DFT results

an isolated pair of neutral N and In atoms, lowest electronic state found by scalar-relativistic r2SCAN => HOMO level at 0.15 Å separation -7.66 eV, HOMO level at 0.2 Å separation -7.30 eV, HOMO level at 0.25 Å separation -7.13 eV, HOMO level at 0.3 Å separation -6.68 eV, HOMO level at 0.35 Å separation -6.74 eV, HOMO level at 0.4 Å separation -7.24 eV
isolated neutral P–Ru atom pair, lowest electronic state found by scalar-relativistic r2SCAN => HOMO level at 0.2 Å separation -5.36 eV, HOMO level at 0.25 Å separation -5.59 eV, HOMO level at 0.3 Å separation -5.67 eV, HOMO level at 0.35 Å separation -4.36 eV, HOMO level at 0.4 Å separation -4.90 eV, HOMO level at 0.45 Å separation -4.90 eV